Computed values

According to DLPNO-CCSD(T)/CBS//B3LYP-D4 plus ωB97M-V/SMD solvation, the solution-phase reaction NH2OH + Si(OH)3(OSiF3) → SiF3(ONH2) + Si(OH)4 (solvent: water) (undissociated molecules at 1 mol/L in pure water, no explicit solvent) (remark: checked against only a few measurements) has a free-energy change ΔG from reactants to products at 25 °C of 18.3 kJ/mol.
At the RPBE on r2SCAN+rVV10 geometries level, one Sc atom on free-standing pristine monolayer 1H-MoTe2 (remark: not checked against measurements; assumes that the spin changes freely) shows a permeation barrier across the sheet, referenced to the lowest-energy site of 2.29 eV.
At the r2SCAN ΔSCF level, interstitial B in 4H-SiC [P63mc] (4H polytype, charge +1, atom: Si with 4 C at 1.84 to 1.94 Å and 1 B at 2.21 Å, 2.2 Å from the defect) (remark: such values missed their lab check; the frozen core may make Si's shifts 10 to 20% too large) shows a Si 2p core-level shift relative to the same site in the perfect crystal of 1.03 eV, a Si 2p core-level binding energy shift relative to the average over Si sites in the perfect crystal of 1.01 eV, a Si 2p initial-state CLS vs. the equivalent site in defect-free bulk of 1.07 eV and a final-state contribution to the Si 2p core-level shift relative to the same site in the perfect crystal of -0.04 eV.
At the a collision-limit estimate on CCSD(T)//PBE0-D3(BJ) level, the gas-phase reaction GeH3(OMe) → GeH3 + OMe (remark: not checked against measurements) shows a log10 of an upper bound on the high-pressure rate constant in s⁻¹ at 200 °C of -22.5, a log10 of an upper bound on the high-pressure rate constant in s⁻¹ at 300 °C of -15.4 and a log10 of an upper bound on the high-pressure rate constant in s⁻¹ at 400 °C of -10.5.
At the LAK + Boltzmann transport with a constant mean free path level, Al2CoY [Cmcm, No. 63] (r2SCAN structure, axes a < c < b) (remark: the same calculation in r2SCAN missed its lab check) shows an effective carrier density derived from the magnitude of the averaged Hall coefficient at 295 K of 6.15 ×10²² cm⁻³ and a Hall mobility per nm of mean free path at 295 K of 0.747 cm2/V·s.
According to transition-state theory on HSE06-D3(BJ)//r2SCAN+rVV10, the reaction [C5HF6O2]* + HfCp(NMe2)3 → NMe2* + [C5HF6O2]Hf(C5H5)(NMe2)2 (HfCp(NMe2)3 = (cyclopentadienyl)tris(dimethylamido)hafnium) at a full inhibitor layer of hexafluoroacetylacetone (enol) (bound by Hhfac + NH2* → C5HO2F6* + NH3; 1.7 per nm²) on amorphous Si3N4 with 4.3 NH2 and 4.3 NH per nm² (1.16 nm² cell, gas at 10 Pa) (remark: not checked against measurements; a higher saddle may lie on the way; its edge-sharing tetrahedra may be unusually reactive; one patch of a glass that a learned potential made; the slab has a lower form; with estimated vibrations) has a log10 of the forward rate constant from the adsorbed state (s⁻¹) at 250 °C of -21.1.
At the r²SCAN level, an O atom (bonded to 1 Ga and 2 Zn; to 1 In, 2 Ga and 1 Zn without the defect; 3.10 Å from the defect) at interstitial H (charge +1; as a hydroxyl; nearest metals Zn at 2.4 Å, In at 2.6 Å, Zn at 2.6 Å, Ga at 2.7 Å and In at 2.8 Å) in amorphous In-Ga-Zn oxide (In:Ga:Zn = 2:1:1) (remark: not checked against measurements; a learned potential made the glass; includes a lasting rearrangement of the glass; without the cell's charged background, about 0.2 eV higher per unit of positive charge; with the core hole its sign may differ) shows a ΔE_B(O 1s, initial state) with respect to the pristine-film O average of 0.38 eV and an initial-state O 1s core-level binding energy shift relative to the same atom in the defect-free structure of 0.10 eV.
According to DFT-LDA, wurtzite GaN containing 8.33 at.% lutetium relative to total cations ((0001) film at +3% biaxial strain, one quasi-random Ga44Lu4N48 cell) (remark: not checked against measurements) has an electromechanical coupling coefficient k_t² of 7.6 %.